According to r²SCAN, Ta$_3$V$_3$C (space group Fd-3m) has a crystal density of 11.79 g/cm³, a decomposition energy (negative if stable) of 22 meV atom⁻¹, a cohesive energy of 6.85 eV atom⁻¹ and a density of states at the Fermi level of 0.85 per eV per atom.
At the r2SCAN+rVV10 level, Mo$_4$O$_{11}$ (space group R-3m) shows a crystal density of 4.20 g/cm³, a decomposition energy (negative if stable) of 42 meV atom⁻¹, a cohesive energy of 5.77 eV atom⁻¹ and a density of states at the Fermi level of 0.23 per eV per atom.
At the r²SCAN level, Y7ThN8 (space group P4332) shows a crystal density of 6.67 g/cm³, a decomposition energy (negative if stable) of 0 meV atom⁻¹, a cohesive energy of 6.51 eV atom⁻¹ and a density of states at the Fermi level of 0.12 per eV per atom.
According to r²SCAN, MgRhIr2O8 (space group Immm) has a crystal density of 8.39 g/cm³, a decomposition energy (negative if stable) of -6 meV atom⁻¹, a cohesive energy of 4.93 eV atom⁻¹ and a density of states at the Fermi level of 0.43 per eV per atom.